formula, space group, functional, computed electronic band gap [eV]
Sn2AuPt9, "P4/mmm, #123", r²SCAN, 0.0
Co4Mn2GeSb, "P4/mmm, #123", r²SCAN, 0.0